Simulation summary

When monoclinic ZnMnCr2F8 [C2/m, No. 12] is calculated with r2SCAN+U, the first moment of the normalized zinc partial phonon density of states is 183 cm-1, the first moment of the normalized manganese partial phonon density of states is 195 cm-1, the first moment of the normalized chromium partial phonon density of states is 242 cm-1 and the first moment of the normalized fluorine partial phonon density of states is 275 cm-1.

We ran r2SCAN+rVV10 on orthorhombic BaAu2GeS4 [I222, No. 23] and found that its first moment of the normalized barium partial phonon density of states is 68 cm-1, its first moment of the normalized gold partial phonon density of states is 75 cm-1, its first moment of the normalized germanium partial phonon density of states is 205 cm-1 and its first moment of the normalized sulfur partial phonon density of states is 254 cm-1.

When orthorhombic NiCrTiS4 [Imma, No. 74] is calculated with r2SCAN, the first moment of the normalized nickel partial phonon density of states is 177 cm-1, the first moment of the normalized chromium partial phonon density of states is 219 cm-1, the first moment of the normalized titanium partial phonon density of states is 180 cm-1 and the first moment of the normalized sulfur partial phonon density of states is 272 cm-1.

We ran r2SCAN+rVV10 on tetragonal BaSr2CaSb2O [I4mm, No. 107] and found that its first moment of the normalized barium partial phonon density of states is 82 cm-1, its first moment of the normalized strontium partial phonon density of states is 125 cm-1, its first moment of the normalized calcium partial phonon density of states is 140 cm-1, its first moment of the normalized antimony partial phonon density of states is 94 cm-1 and its first moment of the normalized oxygen partial phonon density of states is 308 cm-1.

When rhombohedral MgZrO3 [R3c, No. 161] is calculated with r2SCAN, the first moment of the normalized magnesium partial phonon density of states is 321 cm-1, the first moment of the normalized zirconium partial phonon density of states is 228 cm-1 and the first moment of the normalized oxygen partial phonon density of states is 434 cm-1.

We ran r2SCAN+rVV10 on orthorhombic YbIn2Se4 [Cccm, No. 66] and found that its first moment of the normalized ytterbium partial phonon density of states is 62 cm-1, its first moment of the normalized indium partial phonon density of states is 120 cm-1 and its first moment of the normalized selenium partial phonon density of states is 133 cm-1.

When monoclinic ordered Sb2Te1.5Se1.5 [Cm, No. 8] is calculated with r2SCAN+rVV10, the first moment of the normalized antimony partial phonon density of states is 91 cm-1, the first moment of the normalized tellurium partial phonon density of states is 93 cm-1 and the first moment of the normalized selenium partial phonon density of states is 109 cm-1.

When monoclinic Ba2Zr3O8 [C2/m, No. 12] is calculated with r2SCAN, the first moment of the normalized barium partial phonon density of states is 106 cm-1, the first moment of the normalized zirconium partial phonon density of states is 220 cm-1 and the first moment of the normalized oxygen partial phonon density of states is 402 cm-1.